hexagonal CSi (P6_3mc), fluorine interstitial at the 90-degree Si-core basal-plane Shockley partial, 4H polytype, Burgers vector 1/3⟨1-100⟩, line along ⟨11-20⟩, glide plane (0001), core structure: glide set, with the double-period reconstruction, one defect per 12.3 Å of line
functional: HSE06 on r2SCAN geometries
remark: the same calculation in r2SCAN missed its lab check in Si
binding energy to the dislocation (positive = attractive) for a mid-gap Fermi level, charge state +1 at the core and -1 in the bulk: 2.82 eV
binding energy to the dislocation in charge state +1 (positive = attractive): 4.04 eV
binding energy to the dislocation in charge state -1 (positive = attractive): 1.81 eV